Calculated properties

compound	system	functional	remark	aluminum-27 nuclear quadrupole coupling eQV_zz/h [MHz]	EFG asymmetry parameter η	N↑ − N↓ in the atom's Voronoi cell [electrons]	atomic s spin population ρ_s (PAW sphere) [electrons]	integrated p spin density inside the atomic PAW sphere [electrons]	d contribution to the site's PAW-sphere spin magnetisation [electrons]
corundum (aluminum oxide)	F–H complex (F_O–H_i), charge -1, spin 1/2, about C1 symmetry, nucleus: Al with 1 F at 1.82 Å and 5 O at 1.91 to 2.06 Å, 2.66 Å from the atom with the most spin	HSE06	this charge is never the stable one	3.62	0.50	0.154	0.044	0.035	0.014
w-aluminum nitride	Al on the N site (AlN), charge +3, spin 1/2, about C1 symmetry, nucleus: Al with 3 N at 1.83 to 1.87 Å and 1 Al at 2.54 Å, 2.54 Å from the atom with the most spin	HSE06	this charge is never the stable one	14.4	0.31	0.104	0.011	0.027	0.008